Computed values

Q: What does HSE06-D3(BJ)//r2SCAN+rVV10 give for the etch reaction ZnF2(s) + H(Me2amd)(g) → ZnF(Me2amd)(g) + HF(g) (Me2amd = N,N'-dimethylacetamidinate) of bulk ZnF2 [P42/mnm] (remark: only r2SCAN+rVV10 has a lab check's verdict)?
A: The overall reaction energy per atom removed is 2.39 eV.

Q: What does r2SCAN+rVV10 give for the reaction O-H* + Si(OH)(OtBu)3 → O-Si(OtBu)3* + H2O (Si(OH)(OtBu)3 = tris(tert-butoxy)(hydroxy)silane) on methylated amorphous SiO2 (a model of SiOCH), with 2.8 Si-CH3 and 1.4 OH per nm² (1.45 nm² cell) (remark: not checked against measurements; one patch of a glass that a learned potential made; the slab may have a lower form)?
A: The reaction energy (from the separated reactants to the adsorbed products) is -1.04 eV, the reaction energy (from the separated reactants to the separated products) is -0.66 eV and the desorption energy of the gaseous product is 0.38 eV.

Task: estimate the LAK on r2SCAN geometries result for an O atom (neighbours Ga at 1.87 Å (which has 3 O), Zn at 2.02 Å (4 O), In at 2.22 Å (5 O), In at 2.31 Å (6 O); 2.91 Å from the defect) at interstitial H (charge -1; as H on metal; nearest metals Ga at 1.5 Å, In at 2.3 Å, In at 2.9 Å, In at 3.1 Å and In at 3.3 Å) in amorphous oxide with a metal composition of In:Ga:Zn = 2:1:1 (remark: such values missed their lab check; a learned potential made the glass; usually not the lowest form at this charge; includes a lasting rearrangement of the glass).
Answer: quadrupole coupling C_Q of ¹⁷O -3.07 MHz and field-gradient asymmetry η 0.35

Q: What does r2SCAN+rVV10 give for the reaction PH3(g) → PH2* + H* (dissociative adsorption) at the two atoms of one dimer (bare Si and bare Si) on clean silicon (001) 2×1 surface with one germanium atom just beneath the site (surface supercell of 2.36 nm²)?
A: The P-Si distance at the transition state (a bond that the reaction forms) is 2.28 Å, the H-Si distance at the transition state (a bond that the reaction forms) is 2.04 Å, the P-H distance at the transition state (a bond that the reaction breaks) is 1.58 Å and the lower bound on the transition state's imaginary frequency is 914 cm-1.

Task: estimate the PBEsol on HSE06 geometries result for the model's 4 O atoms bonded to one Si and one Zr in the amorphous SiO2 in a stack of amorphous SiO2 with an amorphous Hf0.5Zr0.5O2 overlayer (remark: atoms' shifts narrowly missed their lab check; one small model of the interface; includes this model's interface dipole).
Answer: mean initial-state O 1s binding-energy shift (relative to the mean line inside the amorphous Hf0.5Zr0.5O2) -0.36 eV, lowest initial-state O 1s binding-energy shift (relative to the mean line inside the amorphous Hf0.5Zr0.5O2) -0.61 eV and highest initial-state O 1s binding-energy shift (relative to the mean line inside the amorphous Hf0.5Zr0.5O2) 0.07 eV

Q: What does PBEsol on rescaled r2SCAN geometries give for a freestanding (111) thin film (t = 1.07 nm) of NiAl [#221] (13 atomic layers, Al-terminated on both sides, ordered F adlayer of 7.1 atoms/nm² on the top surface, T = 300 K, transport along [10-1]) (remark: not checked against measurements)?
A: The ballistic conductance per width (Fermi level shifted by -0.2 eV) is 10.6 G₀/nm, the ballistic conductance per width (Fermi level shifted by -0.1 eV) is 9.07 G₀/nm, the ballistic conductance per width (Fermi level shifted by +0.1 eV) is 10.2 G₀/nm and the ballistic conductance per width (Fermi level shifted by +0.2 eV) is 9.74 G₀/nm.

Q: What does r2SCAN+rVV10 + harmonic transition-state theory on rescaled r2SCAN geometries and vibrations give for diffusion of interstitial F in ScAl [#221] (at 1 bar F2, assuming a dilute solution and no compound formation) (remark: not checked against measurements; beyond the dilute limit, so only a formal value)?
A: The log10 of the permeability in atoms/(m s) (100 °C) is 46.7, the log10 of the permeability in atoms/(m s) (400 °C) is 34.1 and the log10 of the permeability in atoms/(m s) (800 °C) is 28.3.

Q: What does rev-vdW-DF2//r2SCAN+rVV10 give for the reaction N-H* + HfI4 → N-HfI3* + HI at a full inhibitor layer of acetylacetone (enol) (bound by Hacac + NH2* → C5H7O2* + NH3; 3.4 per nm²), less one molecule per cell, on a-Si3N4 slab terminated by NH2 (4.3 nm⁻²) and NH (4.3 nm⁻²) (supercell area of 1.16 nm²) (remark: not checked against measurements; its edge-sharing tetrahedra may be unusually reactive; one patch of a glass that a learned potential made; the slab has a lower form)?
A: The reaction energy (from the separated reactants to the separated products) is 0.34 eV.

Q: What does DFT-HSE06 give for Si substituting for Al (Si_{Al}) in YAG (Y3Al5O12) [#230] (Wyckoff 24d, CN = 4 (O), d_avg = 1.77 Å) (remark: this method missed its lab check on levels)?
A: The emission width at 300 K (hole capture at charge 0) is 0.64 eV.

Q: What does HSE06 on r2SCAN geometries give for an In atom (bonded to 4 O; to 5 O without the defect; 2.82 Å from the defect) at an O vacancy (charge +2; the missing O was bonded to 3 In and 1 Zn; nearest metals In at 2.1 Å, In at 2.2 Å, Zn at 2.4 Å, In at 2.8 Å and Zn at 3.5 Å) in amorphous oxide with a metal composition of In:Ga:Zn = 1:1:2 (remark: such values missed their lab check, which had only other elements; a learned potential made the glass; includes a lasting rearrangement of the glass)?
A: The quadrupole coupling C_Q of ¹¹⁵In is -416 MHz.

Task: estimate the DFT-HSE06 result for interstitial H in a stack of monoclinic HfO2(010) between TiN(001) electrodes (4.2 Å from the electrode's outer plane at interface 1, in the monoclinic HfO2, 9.4×10¹³ per cm²) (remark: one site in one model; includes another atom's leaving its site; includes a wider rearrangement of the stack; only its sign was checked against measurements).
Answer: shift of the electron barrier (positive if the effective work function rises) 0.30 eV

Q: What does ωB97M(2)//PBE0-D3(BJ) give for gaseous ZrCl (remark: spin-orbit coupling is treated only roughly; a ground state's spin is unsure)?
A: The energy of the broken-symmetry doublet relative to the quartet is 3.9 kJ/mol.

Task: estimate the optB88-vdW//PBE0-D3(BJ) result for the gas-phase reaction Cu(Me-amd) → CuH + CH3NC(CH3)NCH2 (Me-amd: N,N'-dimethylacetamidinate) (remark: not checked against measurements).
Answer: reaction enthalpy at 298 K 135.1 kJ/mol

Task: estimate the DFT-r2SCAN result for t-HfO2:Sc (P42/nmc) with 12.5% Sc on the cation sublattice and 3.12% charge-compensating V_O on the O sublattice (σ = 0, single SQS configuration, Hf28Sc4O62) (remark: the same calculation in r2SCAN+rVV10 missed its lab check; the tetragonal cell is distorted, and is tetragonal only on average).
Answer: energy relative to the polar Pca21 phase 15.5 meV per formula unit

Q: What does RPBE//r2SCAN+rVV10 give for the reaction SiH3* + H* → SiH2* + H2(g) (elimination from an adsorbed fragment; the group's H leaves with the other site's H) at two bonded surface atoms (Si-SiH3 and Si-H) on otherwise H-passivated Si(110) surface (surface supercell of 1.25 nm²) (remark: not checked against measurements; the path's product lies well above the lowest)?
A: The reaction energy (to the separated products) is 2.18 eV, the reaction energy (to the adsorbed products, before desorption) is 2.20 eV and the desorption energy of the gaseous product is -0.02 eV.

Q: What does r2SCAN+rVV10 give for the reaction C5H7O2* + H2O → Hacac + OH* at a full inhibitor layer of acetylacetone (enol) (bound by Hacac + OH* → C5H7O2* + H2O; 2.0 per nm²) on amorphous TiO2 with 4.1 OH/nm² (supercell area of 1.46 nm²) (remark: one patch of a glass that a learned potential made)?
A: The H-O distance at the transition state (a bond that the reaction forms) is 1.00 Å, the O-Ti distance at the transition state (a bond that the reaction forms) is 1.93 Å, the O-H distance at the transition state (a bond that the reaction breaks) is 1.77 Å, the O-Ti distance at the transition state (a bond that the reaction breaks, shorter of two) is 2.01 Å, the O-Ti distance at the transition state (a bond that the reaction breaks, longer of two) is 3.78 Å and the lower bound on the transition state's imaginary frequency is 41 cm-1.

Q: What does r2SCAN on r2SCAN+rVV10 geometries give for intact adsorbed CF2 on amorphous InGaZnO4 with 6.9 OH groups/nm² (at a coverage of 0.86/nm²) (remark: one small patch, and a learned potential made the glass; the surface is metastable, as it has a lower form; a bond of the surface opens)?
A: The shift of the vacuum level by the adsorbate (relative to the adsorbate-free surface) is 0.45 eV.

Q: What does DFT-r2SCAN give for an H atom (of a hydroxyl; nearest O at 0.983 and 1.81 Å; its O has Zn at 1.98 Å (which has 4 O), In at 2.16 Å (5 O)) at interstitial H (charge -1; as a hydroxyl; nearest metals In at 2.5 Å, Zn at 2.5 Å, In at 2.9 Å, Zn at 3.0 Å and In at 3.2 Å) in amorphous oxide with a metal composition of In:Ga:Zn = 2:2:1 (remark: such values missed their lab check, which had only other elements; a learned potential made the glass; metals trap two of the electrons, and in HSE06 such forms are almost never as stable as charge +1; includes a lasting rearrangement of the glass)?
A: The quadrupole coupling C_Q of ²H is 0.243 MHz and the field-gradient asymmetry η is 0.06.

Task: estimate the PBE0-D3(BJ)//ωB97X-D3(BJ) result for gaseous Sb(OMe)2 (name: dimethoxoantimony) (remark: not checked against measurements).
Answer: vertical ionization energy 7.63 eV, adiabatic ionization energy 7.01 eV, vertical electron affinity 0.88 eV, adiabatic electron affinity 1.14 eV and anion vertical detachment energy 1.25 eV

Q: What does DFT-PBEsol give for the band of the B-Cl stretch of Cl bonded to B and Ru (mixed with the Ru-B stretch of B bonded to two Cl and three Ru; one mode per cell) at the reacting site after the step BCl3 → BCl2* + Cl* on pristine Ru(0001) (simulation cell of 1.0 nm²) (remark: such values missed their lab check in r2SCAN+rVV10; the product may have lower forms)?
A: The harmonic wavenumber is 600 cm-1.

Task: estimate the ωB97X-D3(BJ) result for gaseous Zn(EtCp)2⁺ (doublet, cation of: bis(ethylcyclopentadienyl)zinc).
Answer: shortest Zn-C distance (center to ligand) 2.045 Å, longest Zn-C distance (center to ligand) 3.454 Å and EtCp-Zn-EtCp angle 154 degrees

Q: What does B3LYP-D4/C-PCM with no outer waters give for [B(OH)4]⁻(aq) (T-4 geometry, singlet spin state)?
A: The O-H bond length of the most positive H is 0.967 Å, the zero-point energy is 156.0 kJ/mol, the harmonic wavenumber of the symmetric stretch of the bonds to B is 734 cm-1 and the coordination number of B is 4.

Task: estimate the DFT-HSE06 result for interstitial H near the interface of amorphous Al2O3 on amorphous InGaZn4O7 (3.9 Å into the amorphous InGaZn4O7 from interface 2, bonded to 1 O at charge +1, bonded to 1 In + 1 Zn at charge -1) (remark: one site in one model; one charge is only metastable; includes a wider rearrangement of the stack; its depth differs with its charge; this method missed its lab check).
Answer: transition level above valence band of amorphous InGaZn4O7 (+1/0) 4.85 eV, transition level below conduction band of amorphous InGaZn4O7 (+1/0) -2.38 eV, transition level above valence band of amorphous Al2O3 (+1/0) 5.06 eV and transition level below conduction band of amorphous Al2O3 (+1/0) 0.37 eV

Q: What does B2GP-PLYP-D3(BJ)//ωB97X-D3(BJ) give for the gas-phase dissociative electron attachment e⁻ + FeCpCl(CO)2 → FeCp(CO)2⁻ + Cl (remark: not checked against measurements; the double hybrid and the other functionals disagree)?
A: The thermochemical threshold energy at 0 K is 0.05 eV.